First-principles data

With transition-state theory on optB88-vdW//r²SCAN+rVV10 (no better than guessing on published processes), we obtain for the initial uptake of dichlorobis(cyclopentadienyl)hafnium after the inhibitor acetic acid (100 Pa; a layer with a one-molecule gap in each cell wherever it stays) on bare W(110) versus amorphous Si3N4 with surface densities of 4.3 nm⁻² NH2 and 4.3 nm⁻² NH (precursor at 10 Pa) (remark: r2SCAN+rVV10 missed its lab check on sticking probabilities; first steps on ideal surfaces, not a film's selectivity; one patch of a glass that a learned potential made; the limits are for a further step that takes 1 s or no time; the reference surface relaxed to a lower form; the slab has a lower form; this approach missed its lab check on selectivity; uptake on Si3N4 may be too low; uptake on W(110) is rough) a lower bound on log10(r_uptake on W(110) / r_uptake on Si3N4) at 150 °C of -23.3, a lower bound on log10(r_uptake on W(110) / r_uptake on Si3N4) at 250 °C of -1.0, a lower bound on log10(r_uptake on W(110) / r_uptake on Si3N4) at 350 °C of -0.8, an upper bound of log_10(r_W(110)/r_Si3N4), r = uptake rate, at 150 °C of 5.8, an upper bound of log_10(r_W(110)/r_Si3N4), r = uptake rate, at 250 °C of 4.8 and an upper bound of log_10(r_W(110)/r_Si3N4), r = uptake rate, at 350 °C of 4.2.